Simulation summary

We ran r²SCAN+rVV10 on CuS$_{3}$I [P1] and found that its computed least direct gap with spin-orbit coupling is 1.75 eV.
We ran r2SCAN on Pd$_{3}$Se [Immm] and found that its plasma frequency is 5.26 eV, its rms Fermi velocity is 4.76 ×10⁵ m/s, its resistivity times mean free path is 9.14 ×10⁻¹⁶ Ω m², its lowest plasma frequency is 4.41 eV, its highest plasma frequency is 5.85 eV and its resistivity times mean free path along best axis is 7.48 ×10⁻¹⁶ Ω m².